Computed values

Pd3Ta2Se8 (space group Pbam, no. 55), As_{Se}, site 4g at 0.03 0.84 0
functional: r2SCAN with HSE06 band edges
trap level E_t − E_v (0/−1): 0.49 eV
trap depth E_c − E_t (0/−1): 0.75 eV

rock-salt CaSe (space group Fm-3m), Se vacancy
functional: r2SCAN+rVV10 with HSE06 band edges
remark: further charges may be stable
photoluminescence linewidth at 300 K for recombination of a conduction-band electron with the defect in charge state +2: 0.37 eV